C4H12Si (Pnma) (at 8 GPa) was studied in r²SCAN+D3(BJ), where its volume per atom equals 6.5 Å^3/atom.
Within r2SCAN, cubic LaSm3N4 (Pm-3m) (uniaxial [110] strain of -1.2%) (remark: doubtful: the average over energy may be far from the value at the Fermi level itself, and can even change the other way) is found to have a D(E) averaged from about 0.2 eV below to about 0.2 eV above E_F of 0.512 states/eV per atom.
Within HSE12, tetragonal CoNb2O6 (P42/mnm) is found to have a highest spin moment of any atom of 2.731 μB.
Within PET-OMat-S (machine-learned potential), tetragonal SrCuZnGe2 (I-4m2) is found to have a C44 of 33.70 GPa, a Hill-averaged Poisson ratio of 0.258, a polycrystalline longitudinal elastic wave velocity v_l of 4.215 km s⁻¹, a transverse elastic wave velocity in the polycrystal of 2.409 km s⁻¹ and an elastic Debye temperature θ_D of 295.0 K.